Calculated properties

tetragonal YTaAs in I4/mmm was studied in HSEsol, where its K0 equals 136 GPa.
trigonal MgYNi2Bi2 in P-3m1 was studied in MS0, where its volume equals 19.8 Å3/atom.
Within r2SCAN+rVV10, orthorhombic ordered YNi2SiAs0.5P0.5 in Amm2 (remark: doubtful: it includes the strain energy of another functional's geometry) is found to have an enthalpy of mixing ΔH_mix from the I4mm end members YNi2SiP and YNi2SiAs of 0.181 meV atom⁻¹.
Within rigid-ion Morse (force field), orthorhombic strontium stannate (SrSnO3) in Cmcm (uniaxial strain ε = -0.8% along [100]) is found to have an E(ε) − E(0) of 0.727 meV atom⁻¹ and a stress along the uniaxial loading direction (positive for tension) of -2.193 GPa.
Pb2Si3C4Ge in I-4m2 (on the lattice of Sn2Si3C4Ge) was studied in r2SCAN meta-GGA, where its mean NN distance equals 2.025 angstrom and its average nearest-neighbor distance at the 4-coordinate Pb site equals 2.228 angstrom.
Within HSE06 hybrid DFT, cubic ScIrCoGa in F-43m is found to have a calculated band gap of 0.00 eV.
Within DFT (PBEsol), CdZnSe2 in Pmc21 is found to have a volume of 25.1 Å3/atom.
rhombohedral ordered Mg0.25Zn0.75S0.5Te0.5 in R3m was studied in OFR2, where its calculated direct band gap equals 0.679 eV.
Within GW (G0W0 from HSE06), NaTe in R3m is found to have a calculated band gap of 1.75 eV.
In experiments on MgO (phase not stated), the band gap is 7.8 eV (bulk value, approximate). tetragonal magnesia (MgO) in P4_2/mnm was studied in HSE06 hybrid DFT, where its calculated band gap equals 5.02 eV.
Within vdW-DF3-opt2, orthorhombic tin monoselenide (SnSe) in Fmm2 (pressurized to 1 GPa) is found to have an electronic density of states near the Fermi level (within about 0.2 eV) of 0.133 states/eV per atom.
rhombohedral tin(IV) selenide (SnSe2) in R3m was studied in r2SCAN+D3(BJ) (remark: without LO-TO splitting), where its highest phonon wavenumber at q = 0 (without LO–TO splitting) equals 227 cm^-1.
tetragonal CaRhAl5 in P4/mmm was studied in SevenNet-l3i5 (machine-learned potential) (remark: without LO-TO splitting), where its highest phonon wavenumber at q = 0 (without LO–TO splitting) equals 295 cm^-1.
Within r2SCAN meta-GGA, L12 Pd3Sn in Pm-3m (ε_biax = +2% in the (110) plane) is found to have a mass per unit volume of 11.10 g/cc, a mean NN distance of 2.781 angstrom, a minimum first-shell coordination distance d_min of Pd of 2.781 angstrom, a longest Pd bond length in the first coordination shell of 2.886 angstrom and a strain along the (110) plane normal of -1.691 %.
Within PBEsol+DMFT, Y2RuPtZn in Imm2 is found to have a largest long-lived d-shell local moment in the paramagnetic state of 0.064 μ_B, a maximum equal-time d-shell moment of 1.440 μ_B and an effective mass enhancement of 1.062.
Within rev-vdW-DF2, CaPtLi2 in P4/mmm is found to have a volume of 19.2 Å3/atom.